Computed values

CdZn4Se5 (R3m)
functional: DFT (r2SCAN)
hole polaron mass: 1.4 m_e

Cs₆Au₂ClF₃ (No. 12)
functional: r2SCAN+rVV10
field gradient Vzz (Au): 22.2 ×10²¹ V/m²
field gradient's asymmetry (Au): 0.22
quadrupole coupling size (Au): 294 MHz
highest NQR line (Au): 148 MHz

AgVBr₄ (No. 15)
functional: r2SCAN+U+rVV10 shifted to the HSE06 gap
direct absorption at 589 nm: 6.5 per μm

La₃AlO (No. 63)
functional: r2SCAN+rVV10
field gradient's asymmetry (Al): 0.47
field gradient Vzz (O): -0.45 ×10²¹ V/m²
field gradient's asymmetry (O): 0.35

Bi₁₄WO₂₄ (No. 1)
functional: DFT (r2SCAN)
hole Frohlich coupling: 5.90

VPd₆Bi (No. 123)
functional: r2SCAN + SOC
orbital moments (spins along c, V): 0.042 μB
orbital moments (spins along c, Bi): 0.002 μB

SnIrO₄ (No. 65)
functional: DFT (r2SCAN)
Neel temperature: 85 K
fastest magnon speed: 18 km/s

Y₂ScAs₂ (No. 127)
functional: DFT (r2SCAN)
Curie temperature: 75 K

Ruddlesden-Popper Sr₂TiO₄, oxygen self-interstitial, in the growth that favours it most
functional: r2SCAN with HSE06 band edges
remark: further charges may be stable
formation energy with Fermi level at valence band top (charge +1): 0.86 eV

V₂IrPd₃ (No. 25), 193Ir Mössbauer effect
functional: DFT (r2SCAN)
quadrupole splitting (Ir): 2.04 mm/s
field gradient Vzz (Ir): 13.2 ×10²¹ V/m²
field gradient's asymmetry (Ir): 0.12

BaAuBi (No. 187)
functional: r2SCAN+rVV10
states at Fermi level with spin-orbit coupling: 0.04 per eV per atom

ZrN(100) on top of TaN(112̄0) (P6̄2m)
functional: r2SCAN+rVV10
work of separation: 2.69 J/m²
contact potential: -3.01 eV

K₃NpSb₃Se₈ (No. 166)
functional: r2SCAN+rVV10
field gradient Vzz (K): -1.45 ×10²¹ V/m²
field gradient's asymmetry (K): 0.35
quadrupole coupling size (K): 2.11 MHz
highest NQR line (K): 1.08 MHz
field gradient Vzz (Sb): 2.61 ×10²¹ V/m²
field gradient's asymmetry (Sb): 0.99

Ca₁₀Pt₇Ge₃ (No. 193)
functional: DFT (r2SCAN)
field gradient's asymmetry (Ge): 0.19

Y₃Pd₂Au (No. 123), 197Au Mössbauer effect
functional: DFT (r2SCAN)
quadrupole splitting (Au): 0.05 mm/s
field gradient Vzz (Au): 0.43 ×10²¹ V/m²
field gradient's asymmetry (Au): 0.00

Ni₄Ir₂GaSi (No. 115)
functional: r2SCAN + SOC
orbital moments (spins along c, Ir): 0.065 μB
orbital moments (spins along c, Ga): -0.001 μB
orbital moments (spins along c, Si): -0.002 μB
orbital moments (spins along a, Ir): 0.065 μB
orbital moments (spins along a, Ga): -0.005 μB
orbital moments (spins along a, Si): -0.004 μB